Computed values

triclinic Ti2NbSnS8 (titanium niobium tin sulfide) (space group P-1, No. 2) by r2SCAN+rVV10 (remark: doubtful: it includes the strain energy of another functional's geometry) → E_mix (ref. TiSnS4 and TiNbS4, both C2/m) 21.68 meV/atom